Calculated properties

Crystal & Space group & System & Theory & Remark & Result \\
\hline
ordered In0.125Ga0.5Al0.375As & Pm & Fe atom occupying a Ga lattice site (Fe_Ga) (site 4 of 4), sublattice concentration 1/16 & DFT (PBEsol) & - & substitution energy 2.03 eV \\
SnHfS4 & P-3m1 & Al atom occupying a Sn lattice site (Al_Sn), 25% Al-doped & r2SCAN+D3(BJ) & doubtful: the moment doesn't fit the electron count, so bands are partly filled on this k-mesh & total spin moment ms of the cell 0.717 Bohr magnetons; largest atomic spin magnetic moment 0.238 Bohr magnetons \\
Mg4HfSnO8 & F-43m & Bi substituting for Sn, 1 in 4 & DFT (r2SCAN) & - & total spin moment ms of the cell 1 Bohr magnetons; largest atomic spin magnetic moment 0.188 Bohr magnetons \\
Sn3Au3Sr & Pmmn & neutral Au-site vacancy (V_Au) (7-fold site), supercell size: 28 atoms & DFT (PBEsol) & - & average DOS within approximately ±0.4 eV of the Fermi level 0.352 states/eV per atom \\
ordered Mg0.2Zn0.8Zr & P4/mmm & (101)-oriented surface, 13.0-Å-thick slab & PET-OMAD-S (machine-learned potential) & - & surface energy σ 1.69 J m⁻² \\
Ba2AgO6I & R-3 & Te substituting for I, 1 in 4 & DFT (r2SCAN) & - & cell parameter a 5.988 Å; c-axis length 14.51 Å; mean dopant-site bond length (CN = 6) 1.942 Å; per-atom volume change ΔV/V0 -1.392 % \\
Ga2Ni5Fe & I4/mmm & - & DFT (PBEsol) & - & magnetic moment 0.53 μB/atom \\
ordered In0.5Al0.5Se & P-1 & (010)-oriented surface, 15.1-Å-thick slab & HISS & - & electron affinity (EA) 4.03 eV \\
In2Ni2Rh4BC & I4/mmm & - & TM & - & average DOS within approximately ±0.4 eV of the Fermi level 0.432 states/eV per atom \\
Li2O & Fm-3m & Be substituting for Li, 1 in 32 & DFT (PBEsol) & doubtful: the moment doesn't fit the electron count, so bands are partly filled on this k-mesh & total spin moment ms of the cell 0.704 Bohr magnetons; largest atomic spin magnetic moment 0.007 Bohr magnetons \\
Pd5V2 & C2/c & (001)-oriented surface, 10.4-Å-thick slab & DFT (r2SCAN) & - & average DOS within approximately ±0.2 eV of the Fermi level 0.790 states/eV per atom; near-EF spin polarization 31.68 %; largest atomic spin magnetic moment 1.900 Bohr magnetons \\
Ir6Ta7 & R-3m & (10-11)-oriented surface, 13.4-Å-thick slab & HSE03 & - & theoretical band-gap energy 0.00 eV \\
Sn5Ge2Si5 & P1 & neutral Si-site vacancy (V_Si) (next to 2 Ge, 1 Si and 1 Sn), supercell size: 24 atoms & hybrid DFT (HSE06) & - & theoretical HOMO-LUMO gap 0.000 eV \\
Hf2Ti3Cr2N7 & R3m & - & MACE-MPA-0 (machine-learned potential) & - & GH 118.5 GPa; VRH-averaged elastic modulus E 305.0 GPa; C11 397.3 GPa; C12 159.0 GPa; C13 162.2 GPa; C33 381.4 GPa \\
β-TeO3 & - & Rh atom occupying a Te lattice site (Rh_Te), sublattice concentration 1/8 & DFT (r2SCAN) & - & cell parameter a 4.925 Å; c-axis length 13.08 Å; mean dopant-site bond length (CN = 6) 1.922 Å; per-atom volume change ΔV/V0 -0.771 % \\
PdScY & Pnma & (001)-oriented surface, 4.2-Å-thick slab & DFT (r2SCAN) & - & average DOS within approximately ±0.2 eV of the Fermi level 0.658 states/eV per atom \\
GeSb4S7 & P21/m & P substituting for S (site 6 of 7), 1 in 28 & rVV10 & - & substitution energy 1.84 eV \\
BaSr3S4 & Cmmm & neutral Ba-on-Sr antisite (site 2 of 2), 48-atom cell, from the pure elements & DFT (PBEsol) & - & formation energy 0.12 eV \\
ordered K0.5Na0.5CaBr3 & R3 & - & DFT (PBEsol) & - & calculated density 3.186 g/cm3; mean nearest-neighbour distance 2.900 Å; cell parameter a 7.558 Å; c-axis length 19.65 Å; Ca–neighbour distance averaged over the 6 closest atoms 2.875 Å \\
B3P2As & P3m1 & (11-20)-oriented surface, 4.9-Å-thick slab & DFT (PBEsol) & - & vacuum work function 5.73 eV \\
Ca2Sr5 & C2/c & (001)-oriented surface, 15.9-Å-thick slab & WC & - & vacuum work function 1.11 eV \\
Pd3W & I4/mmm & (100)-oriented surface, 7.7-Å-thick slab & EAM (force field) & - & surface energy σ 1.74 J m⁻² \\
ilmenite-type TiZnO3 & - & (10-11)-oriented surface, 8.4-Å-thick slab & hybrid DFT (HSE06) & - & surface energy σ 1.11 J m⁻² \\
Pt4Pd4Rh & Cm & - & DFT (r2SCAN) & - & calculated density 16.18 g/cm3; mean nearest-neighbour distance 2.742 Å; cell parameter a 11.72 Å; b lattice parameter 3.913 Å; c-axis length 8.275 Å; β (conventional cell) 134.9 deg \\